Simulation summary

Q: What does r2SCAN give for Cu3Sr2O5 in Immm?
A: The calculated band gap is 0.00 eV.